| formula | symmetry | functional | bulk modulus K [GPa] |
|---|---|---|---|
| C6H4Te4 | P21/c | rVV10 | 13 |
| HfTaNb | P3m1 | DFT (PBEsol) | 160 |
| MnCuCoAl | F-43m | HSE12s | 95 |
| MgSn₂P₂ | R-3m | DFT (PBEsol) | 59 |